Simulation summary

CaPtInGa (C2/m) / r²SCAN / field gradient Vzz (Pt) 11.2 ×10²¹ V/m² / field gradient's asymmetry (Pt) 0.78
CsPu2O6 (P-1) / r²SCAN / cohesive energy 5.44 eV/atom / density 6.84 g/cm³
Pb8Zn(BO3)6 (R-3), at 300 K / r²SCAN / heat capacity weighted anharmonic linewidth percent of frequency 6.1
quartz (SiO2) (P3221), Ga_Si, at the defect's most favorable μ limit / r2SCAN with HSE06 band edges (remark: further charges may be stable) / formation energy with Fermi level in mid gap 0.69 eV
amorphous Zr–Al–O (18.2 at.% Zr, 18.2 at.% Al and 63.6 at.% O), Co_i, averaged over sites / HSE06 (remark: this method failed its lab check; a learned potential made the glass; the carrier often lies away from the defect) / transition level above valence band (+4/+3) 0.67 eV / transition level below conduction band (+4/+3) 4.60 eV / transition level above valence band (+4/+2) 0.88 eV / transition level below conduction band (+4/+2) 4.39 eV
MnGaTaO6 (P42nm) / r2SCAN+U / rms displacement at 298 K (O, c) 0.063 Å / rms displacement at 298 K (O, perpendicular to c) 0.071 Å
Zr3Fe3NiGe2 (P-62m) / r2SCAN with spin–orbit coupling / orbital moments (spins along c, Zr) -0.020 μB / orbital moments (spins along c, Fe) 0.063 μB / orbital moments (spins along a, Zr) -0.018 μB / orbital moments (spins along a, Fe) 0.067 μB
TiCoNiPt (Pmmm) / r²SCAN / field gradient's asymmetry (Ti) 0.03
MnCu4Zn15 (P4/mmm) / r2SCAN with spin–orbit coupling / orbital moments (spins along c, Mn) 0.013 μB / orbital moments (spins along a, Mn) 0.010 μB
Co8N (Fm-3m) / r²SCAN / permittivity at 633 nm (ε1) -5.3
FeIr2Ge4 (C2/m) / r²SCAN / field gradient Vzz (Ir) 14.6 ×10²¹ V/m² / field gradient's asymmetry (Ir) 0.38 / quadrupole coupling size (Ir) 288 MHz / highest NQR line (Ir) 148 MHz
GeAsSe (Pnna) / r2SCAN+rVV10 / rms displacement along one axis at 0 K (Ge) 0.043 Å / rms displacement along one axis at 0 K (As) 0.044 Å / rms displacement along one axis at 0 K (Se) 0.049 Å
MnTa/amorphous SiO2 / r²SCAN (remark: a learned potential made the glass) / unrelaxed work of separation 2.045 J/m²
TlPu3O9 (Cmmm) / r²SCAN / formation energy -2.5 eV per atom
VRh on Ge(111) / r²SCAN / interface energy 0.12 J/m²
K2PdC2 (P-3m1), at 300 kelvin / r²SCAN / frequency below which heat is carried in 100 nm grains (50%) 93 cm-1 / frequency below which heat is carried in 100 nm grains (90%) 405 cm-1
alpha-Al2O3 (R-3c), Ge_Al / r2SCAN with HSE06 band edges / transition level below conduction band (-1/-2) 0.18 eV / transition level below conduction band (-2/-3) 0.11 eV
ScVO4 (Cmcm), Vac_O, Wyckoff position 8f (0, 0.24, 0.04) / r2SCAN with HSE06 band edges (remark: further charges may be stable) / transition level below conduction band (+1/0) 1.06 eV
CdGeN2 (I-42d), Ge_i, μi fixed by the host's decomposition phases / r2SCAN with HSE06 band edges (remark: further charges may be stable) / formation energy with Fermi level at valence band top (charge +4) 0.02 eV / formation energy with Fermi level at valence band top (charge +3) 0.93 eV / formation energy with Fermi level at valence band top (charge +2) 1.90 eV
BaLu2O4 (Pnma), Cl on O's site, site 4c at 0.29 0.25 0.85, in the growth that favours it most / r2SCAN with HSE06 band edges (remark: further charges may be stable) / formation energy with Fermi level in mid gap 0.86 eV
anti-bixbyite Mg3N2, O_N, 24d site (0.28, 0, 0.25), growth conditions most favorable to the defect / r2SCAN with HSE06 band edges (remark: further charges may be stable) / formation energy with Fermi level in mid gap -0.20 eV
K2NaHgCl5 (Cmc21) / r2SCAN+rVV10 / quadrupole coupling size (Hg) 142 MHz / highest NQR line (Hg) 75.2 MHz
chalcopyrite MgSnAs2 / r2SCAN+rVV10 / rms displacement along one axis at 0 K (Mg) 0.061 Å / rms displacement along one axis at 0 K (Sn) 0.040 Å / rms displacement along one axis at 0 K (As) 0.045 Å
CrRhIr2 (Ama2) / r2SCAN with spin–orbit coupling / magnetic anisotropy constant 3.21 MJ/m³ / magnetic anisotropy energy 1.1 meV per magnetic atom
Y2NiIrGa4 (Amm2), Ir-193 Mossbauer data / r²SCAN / quadrupole splitting (Ir) 1.18 mm/s / field gradient Vzz (Ir) 7.63 ×10²¹ V/m² / field gradient's asymmetry (Ir) 0.11
Bi4Te3S3 (R3m), electrons / r2SCAN with spin–orbit coupling (remark: The undoped crystal's own electrons and holes change the coefficient by 10 μV/K or more up to 10¹⁹ per cm³ at 300 K, up to 10²⁰ at 600 K and up to 10²⁰ at 900 K, and the second set's often at heavier doping and lower temperature too. Those values, of which some even have their sign reversed, hang on the gap, and on giving electrons and holes the same relaxation time. r2SCAN usually makes a gap too narrow. HSE06 gives these bands a gap of 0.03 eV) / highest power factor over relaxation time (300 K) 1.1 ×10¹⁰ W/(m K² s) / highest power factor over relaxation time (600 K) 3.4 ×10¹⁰ W/(m K² s) / highest power factor over relaxation time (900 K) 8.2 ×10¹⁰ W/(m K² s)
Sr2CaIrO6 (I4/m) / r²SCAN / field gradient Vzz (Ir) 3.50 ×10²¹ V/m² / field gradient's asymmetry (Ir) 0.00 / quadrupole coupling size (Ir) 69.1 MHz / highest NQR line (Ir) 34.5 MHz
InGa3N4 (P-43m), interstitial N / r2SCAN with HSE06 band edges (remark: further charges may be stable) / transition level above valence band (+3/+2) 0.12 eV
FePd9In2 (P4/mmm) / r2SCAN with spin–orbit coupling / magnetic anisotropy constant 0.015 MJ/m³ / magnetic anisotropy energy 0.018 meV per magnetic atom
LuCrO4 (I4122) / r2SCAN+U / rms displacement along one axis at 0 K (Lu) 0.030 Å / rms displacement along one axis at 0 K (Cr) 0.036 Å / rms displacement along one axis at 0 K (O) 0.060 Å
YVPd6 (P4/mmm) / r2SCAN with spin–orbit coupling / magnetic anisotropy constant -0.15 MJ/m³
C4H2KN3O (P21/c), holes / r2SCAN with spin–orbit coupling (remark: The holes are so heavy that they may hop rather than move in bands, which the calculation assumes) / highest power factor over relaxation time (300 K) 2.9 ×10¹⁰ W/(m K² s) / highest power factor over relaxation time (600 K) 1.8 ×10¹⁰ W/(m K² s) / highest power factor over relaxation time (900 K) 1.3 ×10¹⁰ W/(m K² s)